Crystal  Space group  Method  Transverse wave speed cT in a polycrystalline solid [km/s]  Debye temperature (elastic) [K]
SnSiGe2O8  P2  SevenNet-l3i5 (machine-learned potential)  4.308  668.5
VNbTa10  C2/m  PET-OMAD-S (machine-learned potential)  1.317  172.1
GaY3O6  R3  SevenNet-l3i5 (machine-learned potential)  3.261  456.3
ZnMgCdO3  Cm  MACE-MPA-0 (machine-learned potential)  2.471  346.4
RbAuIBr2  P-1  DFT (PBEsol)  0.962  98.51
GaAlIn2S6  R3  PET-MAD-S 1.6+D3(BJ) (machine-learned potential)  2.743  339.8
HfGeZrTiO8  I-4  DFT (PBEsol)  2.671  412.1
AgRbCsSbCl6  F-43m  DFT (PBEsol)  1.655  179.9